First-principles data

Si(100)-(2×1):H (one H on each dimer atom) with 6.8 H per nm² replaced by F, reaction H(surface) + 1/2 F2(g) → F(surface) + 1/2 H2(g), cell area 1.18 nm²
functional: rev-vdW-DF2//r2SCAN+rVV10
remark: r2SCAN+rVV10 missed its lab check on metals
mean reaction energy (from zero up to this coverage): -3.65 eV

a-HfO2 surface after ligand exchange of 1.7 OH/nm² by Cl, starting from 6.7 OH/nm², reaction OH(surface) + HCl(g) → Cl(surface) + H2O(g), cell area 1.20 nm²
functional: HSE06//r2SCAN+rVV10
remark: not checked against measurements; a rebuilt layer, which a real surface needn't reach; one patch of a glass that a learned potential made
mean reaction energy (from zero up to this coverage): -0.51 eV
mean reaction energy (from 0.8 per nm² up to this coverage): -0.31 eV